First-principles data

| Formula | Space group | Theory | ΔHf [eV atom⁻¹] |
|---|---|---|---|
| Sn4Sr3BaO12 | Pmm2 | DFT (PBEsol) | -2.33 |